{"formula": "Cs2AgBiCl6 double perovskite", "sg": "Fm-3m", "case": "-2.4% biaxial strain in the (001) plane", "xc": "r²SCAN+D3(BJ)-ATM", "energy difference ΔE with respect to the unstrained lattice [meV atom⁻¹]": 7.055, "avg. in-plane stress (+ = tension) [GPa]": -1.633}
{"formula": "RbSnInBr4Cl2", "sg": "C2", "case": "(001) biaxial strain, ε∥ = -2.4%, ε⊥ = 0", "xc": "PBEsol", "energy difference ΔE with respect to the unstrained lattice [meV atom⁻¹]": 5.224, "avg. in-plane stress (+ = tension) [GPa]": -1.001}